AgSbTe2 in C2/m, (010) surface, 4.3 Å film; r2SCAN meta-GGA; mean distance to the nearest neighbour: 2.722 Å; distance between the film's outermost nuclei: 2.202 Å; shortest distance between two atoms: 2.702 Å
Cu2TlAlSe4 in I-42m; r2SCAN meta-GGA; calculated widest gap near the Fermi level: 0.666 eV; calculated gap between filled and empty levels: 0.000 eV
Hf3TiS2Se6 in C2/m; r2SCAN+D3(BJ); energy of formation: -1.6 eV per atom
cobaltite (AsCoS), (010) surface plane, film thickness 5.5 Å; DFT (PBEsol); electron affinity: 4.5 eV
PdTa in #129, (110) surface plane, film thickness 9.3 Å; MGGAC; density of states within about 0.2 eV of the Fermi level: 0.758 states/eV per atom
ordered CsMgZn<sub>3</sub>As<sub>2.5</sub>P<sub>0.5</sub> in #42; r2SCAN-L; mean electron mass: 0.23 electron masses
BaHgS<sub>4</sub>Sn in #40, Sn<sub>Hg</sub><sup>0</sup> center, 28-atom cell, chemical potentials of the pure elements; DFT (PBEsol); defect formation energy: -0.1 eV
PtAu4 in I4/m, (101) surface, 10.3 Å film; AM05; work function: 5.0 eV
ISe<sub>12</sub>Ta<sub>3</sub> in #128; HISS (remark: doubtful: the cell's symmetry or starting geometry may have kept it from a lower structure); calculated band gap: 0.8 eV
GaRh<sub>3</sub> in #221, (111) surface plane, film thickness 13.1 Å; OFR2; work function: 4.9 eV
BaCoO<sub>6</sub>Os in #149, V<sub>O</sub><sup>0</sup> center, 27-atom simulation cell; r2SCAN+rVV10 (remark: doubtful); net spin moment of the cell: 1 μB; largest spin moment on one atom: 1.053 μB
BaBiSbO4 in C2/m; rev-vdW-DF2; mean electron mass: 2.19 electron masses
F<sub>6</sub>PdSr in #148, S<sub>F</sub> center, sublattice concentration 1/24; r2SCAN meta-GGA (remark: doubtful: it includes the strain energy of another functional's geometry); substitution energy: 3.4 eV
Fe<sub>3</sub>Ga<sub>4</sub>Mn<sub>4</sub>Ni<sub>4</sub>Ru in #215; DFT (PBEsol); density: 8.918 g/cm³; mean distance to the nearest neighbour: 2.450 Å; lattice constant a: 5.714 Å; mean distance from Ru to its 8 nearest neighbours: 2.519 Å; mean distance from Fe to its 8 nearest neighbours: 2.460 Å
GdCr2Si2 in I4/mmm, (100) surface, 3.8 Å film; PBEsol+SOC; work function: 4.1 eV
ordered Mg<sub>0.25</sub>Cd<sub>0.75</sub>Te in #6, Cd-site vanadium (site 3 of 3), sublattice concentration 1/12; HSE06 hybrid DFT; calculated widest gap near the Fermi level: 1.548 eV; calculated gap between filled and empty levels: 1.548 eV; net spin moment of the cell: 3 μB; largest spin moment on one atom: 2.633 μB